DFT results

With EAM (force field), we obtain for D022 tantalum trialuminide (ε_biax = -1.5% in the (100) plane, all other strains zero) (remark: without LO-TO splitting) a highest phonon wavenumber at q = 0 (without LO–TO splitting) of 292 cm^-1.

With DFT (PBEsol), we obtain for ordered Sn2ZnSe0.5Te2.5 [P3m1] a lowest Γ-point phonon frequency excluding acoustic modes (imaginary reported as negative) of -28.82 cm^-1.

With PET-OMat-S (machine-learned potential), we obtain for Ti2Pt2TlSb [I-42d] an elastic tensor component C44 of 57.65 GPa, a Hill-averaged Poisson ratio of 0.336, a longitudinal sound speed in the polycrystalline material of 4.279 km s⁻¹, an aggregate shear-wave velocity V_S of 2.124 km s⁻¹ and a Debye temperature derived from elastic moduli of 259.7 K.

Calculations on TiNbCu2Si4 [P4mm] with r2SCAN+SOC yield a V/N of 13.8 Å³/atom.

Calculations on CaZrPt2Al [I-4m2] with rev-vdW-DF2 yield a calculated VBM–CBM gap of 0.00 eV.

With r2SCAN+SOC, we obtain for Y2BiO2 [I4/mmm] ([100] axis strained uniaxially by +1.5%) a V/N of 20.2 Å³/atom.

With DFT-LDA, we obtain for ZrTiNSe [R3m] a V/N of 14.0 Å³/atom.

With r2SCAN+D3(BJ), we obtain for Al2HfO5 [Cmcm] a highest Γ-point phonon frequency of the simulation cell of 873.3 cm^-1.

With PET-OMat-S (machine-learned potential), we obtain for indium(II) sulfide [F-43m] (remark: doubtful: it includes the strain energy of another functional's geometry) a formation energy of -0.27 eV atom⁻¹. In the lab, InS (Pnnm) shows a formation enthalpy of -33 kcal/mol (298 K).

Calculations on Fr2NbOF5 [I4mm] (uniaxial ε_[100] = -4.5%, ε_⊥ = 0) with DFT (PBEsol) yield a static dielectric constant κ of 6.8.

Calculations on Cd2Mg2STe3 [Amm2] with GLLB-SC yield a m_e* of 0.19 m_0.

Calculations on Au3CuAg2 [C2/m] ([010] axis strained uniaxially by -1.5%) with PET-MAD-S 1.6 (machine-learned potential) yield a lowest Γ-point phonon frequency excluding acoustic modes (imaginary reported as negative) of 61.04 cm^-1.